DFT results

Compound; Space group; Case; Theory; Result
AgFeSnSe4; Imma; +1% biaxial strain in the (001) plane; DFT (PBEsol); "DOS within ~0.4 eV of E_F 0.633 states/eV per atom; spin polarization around the Fermi energy -48.07 %; largest single-site spin moment (m_max) 0.900 μB; energy relative to the unstrained structure 0.957 meV/atom; mean in-plane stress σ_∥ (positive = tensile) 0.753 GPa"
Au9In4; P-43m; +1.5% biaxial strain in the (001) plane; BEEF-vdW; "DOS within ~0.4 eV of E_F 0.282 states/eV per atom; energy relative to the unstrained structure 2.880 meV/atom; mean in-plane stress σ_∥ (positive = tensile) 1.302 GPa"